[r2SCAN] ScAuGeS3 (Cmcm, #63): V_zz(Au) = -41.4 ×10²¹ V/m², η_Q(Au) = 0.11, absolute value of eQV_zz/h at the gold nucleus = 547 MHz, highest zero-field quadrupole resonance frequency of the Au nuclei = 274 MHz
[r2SCAN] Al3AuSc6 (P2_1/m, #11): V_zz(Au) = -15.3 ×10²¹ V/m², η_Q(Au) = 0.81, absolute value of eQV_zz/h at the gold nucleus = 202 MHz, highest zero-field quadrupole resonance frequency of the Au nuclei = 111 MHz
[r²SCAN+rVV10] Ba2Au2Bi3 (C2/m): V_zz(Au) = 5.64 ×10²¹ V/m², η_Q(Au) = 0.09
[r2SCAN] AuYb4LiO8 (Cmmm, #65): V_zz(Au) = 30.0 ×10²¹ V/m², η_Q(Au) = 0.00